According to r2SCAN meta-GGA, Si3Ge (P-4m2) with Zn on 2.08% of the Si sites (7.5×10²⁰ cm⁻³) (ordered alloy, periodic array of neutral dopants, site beside 2 Si and 2 Ge, at the undoped r2SCAN lattice, site symmetry mm2, no spin-orbit coupling) (remark: not checked against measurements; another form is close in energy, and other methods may prefer it) has an unfolded-band spectral weight at kF of 61 %, a Zn-projected weight of the band at EF of 9.5 % and a Fermi-surface band character from the original atom on the dopant site, before substitution of 1.4 %.

According to PBEsol on r2SCAN+rVV10 geometries, a freestanding polar orthorhombic (Pmn2_1) HfO2 (101) slab with 6 cation layers ((hkl) referred to 3.4 × 5.1 × 3.8 Å, 2 H2O adsorbed on either face per 26 Å² cell, faces denoted by the polarization sense as cut) (remark: not checked against measurements) has an energy of the parent bulk crystal relative to the bulk monoclinic (P21/c) phase of 115.1 meV per cation.

According to r2SCAN + T-matrix, Pd incorporated on the Ga sublattice in GaN (neutral defect with 3 unpaired electrons) (remark: not checked against measurements; leaves out scattering by the defect's spin or reorientation) has a lowest-lying phonon scattering resonance frequency, phase-shift derived, sharp or broad of 3.2 THz.

At the r2SCAN+rVV10 level, a polar o-phase (Pca21) Hf0.5Zr0.5O2 (001) layer between two grounded Si-terminated CoSi2 (001) contacts (8 cation planes thick, ordered alloy, fluorite-type CoSi2 strained to fit the film, abrupt single-domain model, polarization counted from cubic fluorite, with 1/2 H added for each outermost cation at its top interface, at the bottom electrode) (remark: this method missed its lab check; the electrode is strained by up to 5.1%; includes any change in the interface's bonding) shows an electron barrier change ΔΦn upon polarization switching (away from the electrode minus toward it) of -0.06 eV and a λ_eff of -0.005 Å.

At the HSE06 hybrid DFT level, Fe incorporated on the Hf sublattice in HfZrO4 (Pc, monoclinic) (net spin moment: 4 μB for charge +2, 5 μB for charge +1, metastable defect configuration for charge +2) (remark: the same atoms are lower as another defect; may be a broken-symmetry spin state; the spin is unsure; the host also self-traps holes; such barriers missed their lab check, and real ones can be far lower) shows a classical hole-capture energy barrier from the crossing of the configuration-coordinate curves, initial charge +1 of 0.12 eV.

According to r2SCAN+rVV10//rev-vdW-DF2, the reaction SiH3N(CH3)2* → SiH2N(CH3)2* + H* on Si-terminated tetragonal WSi2(112) precovered with 18.5 W per nm² (1.24 nm² cell) (remark: the same calculation in rev-vdW-DF2 missed its lab check on clean surfaces' barriers; the saddle has no imaginary mode on a rigid slab; the layer is metastable; it binds differently on the clean surface) has a change in transition-state energy from the clean surface, with both energies relative to the gas of -3.24 eV.

At the DD-PBE0 on HSE06 geometries level, the complex formed by S incorporated on the O sublattice and Na at an interstitial site in alpha-quartz SiO2 (P3_221, trigonal) (charge 0, spin 1/2, about C1 symmetry, nucleus: Si with 4 O at 1.59 to 1.62 Å, 3.14 Å from the atom with the most spin) (remark: the isotropic part lacks core polarization) shows an isotropic hyperfine constant a(²⁹Si) of -41.0 MHz and a ²⁹Si dipolar hyperfine coupling T (A∥ = a_iso + 2T) of -2.73 MHz.

At the r2SCAN ΔSCF on r2SCAN+rVV10 geometries level, a surface O atom (bonded to H and 2 Zn; donating an H bond to O; 0.1 Å above the adsorbate-free surface's top heavy atom) beside the adsorbed product of the step O-Ga(NMe2)2* + H2O → O-Ga(NMe2)(OH)* + HNMe2 (earlier: Ga(NMe2)3 monomer binds at O-H and loses NMe2 as HNMe2) on hydroxylated wurtzite ZnO(0001) (5.6 bridging OH/nm²) (0.92 nm⁻² coverage) (remark: its lab check passed, but had no case like this; the slab has an unscreened polarization field; the slab's own field lowers the top's lines by roughly 0.2 eV against the substrate's; the product may have lower forms) shows a binding energy Eb of the oxygen 1s level with respect to the vacuum level of the surface without adsorbates (calibrated to one measured line) of 533.49 eV, an O 1s BE shift from the substrate signal of 0.21 eV and an initial-state part of BE(O 1s) − BE(substrate O 1s) of -0.57 eV.

According to HSE06 hybrid DFT, the complex formed by Zr incorporated on the La sublattice and an O monovacancy in A-La2O3 (charge -2, spin 3/2, on the O site with 4 La at a mean 2.39 Å, about C3v symmetry, nucleus: O with 4 La at 2.34 to 2.49 Å, 5.9 Å from the atom with the most spin) has a ¹⁷O A_iso of -2.23 MHz, a uniaxial hyperfine constant b of the oxygen-17 nucleus (A∥ = a + 2b) of -0.23 MHz, a ¹⁷O nuclear quadrupole coupling e²Qq/h of -0.67 MHz, a quadrupolar asymmetry parameter ηQ of 0.00, a net spin within the atom's Voronoi cell of 0.006 electrons and a l = 0 projected spin population in the atom's PAW sphere of 0.001 electrons.

At the G0W0@ωB97X-D3(BJ)//ωB97X-D3(BJ) level, gaseous Ga(iPr)3 (name: triisopropylgallium) (remark: not checked against measurements) shows an EB of occupied level 8 (numbered from the HOMO, degenerate levels grouped) of 15.5 eV, an EB of occupied level 9 (numbered from the HOMO, degenerate levels grouped) of 18.8 eV, an EB of occupied level 10 (numbered from the HOMO, degenerate levels grouped) of 22.1 eV, an EB of occupied level 11 (numbered from the HOMO, degenerate levels grouped) of 24.4 eV, an EB of occupied level 12 (numbered from the HOMO, degenerate levels grouped) of 24.9 eV and an EB of occupied level 13 (numbered from the HOMO, degenerate levels grouped) of 25.0 eV.

At the PBEsol on r2SCAN geometries level, one impact of a neutral 25 eV Ar atom on bare Ge(100), with buckled dimers (p(2×2)) (incident along the normal, on a line that passes 1.00 Å from Ge 1.6 Å below the top and 1.57 Å from Ge 3.0 Å below the top, slab at 0 K) (remark: not checked against measurements; not converged with the k-mesh; one trajectory, not a mean) shows an energy of the relaxed post-impact slab and all outgoing species at rest, relative to the initial slab plus the isolated projectile of 3.93 eV.

At the r2SCAN on r2SCAN+rVV10 geometries level, a surface O atom (bonded to H and In, and to Ga of the adsorbate; 0.8 Å above the adsorbate-free surface's top heavy atom) beside the adsorbed product of the step O-H* + GaEt3 → O-GaEt2* + C2H6 on bixbyite-phase In2O3(111) after hydroxylation, with 3.4 OH/nm² in bridging positions (0.56 nm⁻² coverage) (remark: the product may have lower forms) shows a ground-state Bader charge of O of -1.27 e and a final-state partial charge on O from Bader analysis, including the charge of the core hole of -0.99 e.